Simulation summary

Ti4CuAl11 [I4/mmm] by r2SCAN meta-GGA → mean atomic volume 15.2 Å³/atom
K2NaVSe4 [Fddd] by r2SCAN+rVV10 → magnetic moment per atom 0.00 μB/atom